1. zinc-blende CdSe (space group F-43m): rSCAN calculated Eg 0.99 eV [lab value: band gap 1.7 eV (zincblende, 300 K)]
2. SnGeO4 (space group Imm2, no. 44): HSE06@PBE calculated Eg 2.43 eV
3. Ti3NiSi4 (space group Pm, no. 6), +1.5% uniaxial strain along [001]: DFT-PBE calculated Eg 0.00 eV
4. AgAsBr4 (space group P2/m, no. 10), at 1 GPa: PBE0@PBE calculated Eg 2.49 eV